At the r²SCAN+rVV10 level, the CrNbSe5 (100) surface (#11) (Se-terminated, with Se and Se beneath) shows an out-of-plane displacement of outer selenium atoms (positive away from the slab centre) of -0.06 Å. At the r²SCAN+rVV10 level, the (0001) surface of Sb3Se4 (R-3m) (ending in Se over Sb) shows an out-of-plane displacement of outer selenium atoms (positive away from the slab centre) of 0.01 Å. At the DFT (r2SCAN) level, the cubic perovskite SrZrO3 (110) surface (terminated by half a plane of O, with SrZrO beneath) shows an out-of-plane displacement of outer oxygen atoms (positive away from the slab centre) of -0.63 Å. According to r²SCAN+rVV10, the PNF2 (110) surface (#36) (F-terminated, with F and P beneath) has an out-of-plane displacement of outer fluorine atoms (positive away from the slab centre) of 0.03 Å.